Simulation summary

ilmenite-type CaSnO$_3$(01$\bar{1}$2) grown on CaF$_2$(110) was studied in r²SCAN+rVV10 with HSE06 band edges, where its valence band lineup (film measured from the substrate) equals 2.65 eV and its conduction band lineup (film measured from the substrate) equals -2.04 eV.
Within r²SCAN+rVV10 with HSE06 band edges, a Zn(0001) contact on HfPdSn(110) (remark: this method failed a lab check: a barrier's change between two metals on one substrate) is found to have a Schottky barrier to the conduction band of 0.160 eV and a Schottky barrier to the valence band of 0.421 eV.
Ag(111) on top of t-HfO$_2$(001) was studied in r²SCAN+rVV10 (remark: this method failed a lab check: work of separation), where its work of separation (WoS) equals 0.680 J/m².
Within r²SCAN+rVV10, TaNi$_2$(001) on top of t-ZrO$_2$(001) (remark: this method failed a lab check: work of separation) is found to have a work of separation (WoS) of 1.61 J/m².
trigonal La$_2$O$_3$(0001) grown on ThOSe(001) was studied in r²SCAN+rVV10 with HSE06 band edges, where its valence band lineup (film measured from the substrate) equals -0.173 eV and its conduction band lineup (film measured from the substrate) equals 3.79 eV.
Ca$_4$Al$_6$O$_{13}$(100) grown on CuAlTe$_2$(001) was studied in r²SCAN+rVV10 with HSE06 band edges, where its valence band lineup (film measured from the substrate) equals -0.732 eV and its conduction band lineup (film measured from the substrate) equals 2.75 eV.
Within r²SCAN+rVV10 with HSE06 band edges, P21/c SrBiO3(010) on F-43m AlAs(100) is found to have a valence band lineup (film measured from the substrate) of -0.401 eV and a conduction band lineup (film measured from the substrate) of -1.29 eV.
The (061) surface of YCoSi2 (Cmcm) (no spin) was studied in r2SCAN, where its surface energy per unit area equals 1.68 J/m².
Within r²SCAN+rVV10, bilayer Ta2S is found to have a normal stiffness per unit area of 95.3 GPa/nm, a shear stiffness K$_s$ of 63.0 GPa/nm and a z$_{min}$(upper-layer nuclei) − z$_{max}$(lower-layer nuclei) of 2.37 Å.
Within r²SCAN+rVV10, ZnO(11$\bar{2}$0) on top of Ag$_2$SO$_4$(001) is found to have a work of separation (WoS) of 0.885 J/m², a minimum atom–atom distance between film and substrate of 2.13 Å and an interface dipole barrier of 0.418 eV.
Within HSE06 with r²SCAN's spin-orbit shift, PtTeSe on WSSe is found to have a theoretical band gap E$_g$ of the bottom layer of 1.90 eV and a theoretical band gap E$_g$ of the top layer of 1.13 eV.
Within r²SCAN+rVV10 with HSE06 band edges, rhombohedral InSe(0001) grown on CdCl$_2$(0001) is found to have a valence band lineup (film measured from the substrate) of 3.22 eV and a conduction band lineup (film measured from the substrate) of -0.514 eV.
a PtGa$_2$ contact on CdTe(001) was studied in r²SCAN with HSE06 band edges (remark: this method failed a lab check: a barrier's change between two contacts on one III–V crystal; this method failed a lab check: a barrier's change between two nitrides or other such compounds on Si or Ge), where its Schottky barrier to the conduction band equals 0.457 eV and its Schottky barrier to the valence band equals 0.786 eV.
BaHfN$_2$(001) on top of BaCu$_2$O$_2$(001) was studied in r²SCAN+rVV10, where its work of separation (WoS) equals 1.85 J/m², its minimum atom–atom distance between film and substrate equals 1.89 Å and its interface dipole barrier equals -1.43 eV.
Zn$_{0.6}$Ba$_{0.4}$O deposited on GaN was studied in r²SCAN with hybrid band edges (remark: a learned potential made the glass; this method failed a lab check: barrier for electrons), where its conduction band lineup (insulator measured from the semiconductor) equals 0.553 eV.
Within r²SCAN with HSE06 band edges, a Ti contact on InAlP$_2$(110) (remark: this method failed a lab check: a barrier's change between two contacts on one III–V crystal; this method failed a lab check: a barrier's change between two nitrides or other such compounds on Si or Ge) is found to have a Schottky barrier to the conduction band of 0.991 eV and a Schottky barrier to the valence band of 1.24 eV.